Computed values

Formula  Symmetry  Method  Remark  Magnetization M [μ_B/atom]
Mn4PbGe  P4/nmm  r2SCAN  -  0.12
Ta4O5  Cmmm  r2SCAN  -  0.00
Hf5Ti17Sb2O48  P1  HSE06  -  0.00
CuHg2Ga  I4/mcm  r2SCAN  -  0.00
Sc2HfN3  I4/mmm  r2SCAN  -  0.00
NbOF3  Imm2  r2SCAN  -  0.00
Ba2Bi2O7  Imma  r2SCAN+rVV10  -  0.00
Mg2Ta3Mo2Si2N10  R3m  r2SCAN  the magnetic order is undecided  0.03
SrTa2O6  I4/mmm  HSE06  -  0.00
KLiCa2Mg2Mn2V2(PO4)6  P1  r2SCAN+U  the magnetic order is undecided  0.10
CaAlSiN3  Cc  r2SCAN  -  0.00
Ce7Ni2O16  Cmmm  r2SCAN+U  -  0.00
Zn2InTaO6  R3  HSE06  -  0.00
Be2B2O5  Cmc21  HSE06  -  0.00
Tc3CoGe4  R3  r2SCAN  -  0.00
CuPdO2  Pmna  r2SCAN  -  0.00
Ti11Mo10Al59  C2/m  r2SCAN  -  0.00
BaLaMgNbO6  R3  r2SCAN  -  0.00
monoclinic Cu2SiS3  -  r2SCAN+rVV10  -  0.00
Tc3As  C2/m  PBEsol  -  0.00
K9Al3H4F14  P21/c  r2SCAN  -  0.00
Sc2Si2O7  P-1  r2SCAN  -  0.00
NiAs-type MgTe  P63/mmc  SCAN  -  0.00
BaRu2Sb2  I4/mmm  r2SCAN  -  0.00
BaBeSi  P4/nmm  r2SCAN  -  0.00
Ba2Y3Si2O9(BO3)  P21/m  r2SCAN  -  0.00
Sr3W2O9  C2/c  HSE06  -  0.00
InI  Cmcm  HSE06+D3  -  0.00
PdTi16V7O40  P-1  HSE06  the magnetic order is undecided  0.11
AlN  -  HSEsol  -  0.00
Cs4PtSn9  I4mm  r2SCAN+rVV10  -  0.00
wurtzite-derived Mg2SbN3  Cmc21  r2SCANh  -  0.00